{"formula": "Al3LaPt", "sg": "#107", "xc": "r2SCAN meta-GGA", "imaginary part of the interband dielectric function averaged over 800–2500 nm": 37.1, "average C_abs/V of a small sphere in water (λ = 700–1350 nm) [μm² per μm³]": 5.4, "average C_abs/V of a small sphere in water (λ = 400–700 nm) [μm² per μm³]": 17.9}